Simulation summary

HfRe2 (P63/mmc), +0.75% biaxial strain in the (0001) plane
functional: PBEsol
out-of-plane strain normal to (0001): -0.719 %

trigonal GeSc4Te7 (P-3m1), biaxially strained by +1.6% in the (0001) plane
functional: rev-vdW-DF2
out-of-plane strain normal to (0001): -1.003 %

MnS (R-3m), -3.6% biaxial strain in the (0001) plane
functional: PBEsol
out-of-plane strain normal to (0001): 3.428 %

trigonal Ga2AlN2P (P3m1), biaxially strained by +0.75% in the (0001) plane
functional: PBE
out-of-plane strain normal to (0001): -0.406 %